DFT results

compound; space group; system; method; substitution energy [eV]
HfSnS4; P3m1; Sc atom occupying a Hf lattice site (Sc_Hf), 1 out of 4; r²SCAN+D3(BJ); 0.86